First-principles data

Formula & Space group & Method & avg. distance from Re to its 13 NNs [Å] \\
\hline
orthorhombic W-Re-Mo-Sn compound W4ReMo3Sn4 & Amm2, orthorhombic & DFT-r2SCAN & 2.923 \\